Calculations on Mg on Si's site next to O on C's site in 4H-SiC (P63mc) (4H polytype, charge -1, spin 1/2, on the hexagonal site of C and the quasi-cubic site of Si, about Cs symmetry) with r2SCAN on HSE06 geometries yield a net spin on all the C atoms of 0.27 electrons, a net spin on all the Mg atoms of 0.00 electrons, a net spin on all the O atoms of 0.03 electrons and a net spin on all the Si atoms of 0.70 electrons. With r2SCAN on HSE06 geometries, we obtain for C substituting for O neighboring Zr substituting for Hf in monoclinic HfO2 (P2_1/c) (q = -1, S = 1/2, 4-fold coordinated O site with a mean Hf–O distance of 2.20 Å, approximate C1 symmetry) (remark: this charge is never the stable one) a net spin on all the C atoms of 0.69 electrons, a net spin on all the Hf atoms of 0.09 electrons, a net spin on all the O atoms of 0.20 electrons and a net spin on all the Zr atoms of 0.03 electrons. With r2SCAN on HSE06 geometries, we obtain for C substituting for O in cubic In2O3 (+3 charge state, S = 1/2, symmetry close to C1) (remark: this charge is never the stable one) a net spin on all the C atoms of 0.07 electrons, a net spin on all the In atoms of 0.48 electrons and a net spin on all the O atoms of 0.45 electrons.